First-principles data

According to r2SCAN meta-GGA, Ti2Ir2SnS (I-42d) has a formation enthalpy of -0.75 eV/atom.